Computed values

* hfac ligand loss on Ru(0001) (AlH(hfac)* → AlH* + hfac*), hfac: hexafluoroacetylacetonate: harmonic transition-state theory on RPBE//rev-vdW-DF2 log10 of the forward rate constant in s⁻¹ at 200 °C 0.5, log10 of the forward rate constant in s⁻¹ at 300 °C 2.8, log10 of the forward rate constant in s⁻¹ at 400 °C 4.4, log10 of the site-normalized backward rate constant in s⁻¹ at unit coverages, 300 °C 11.4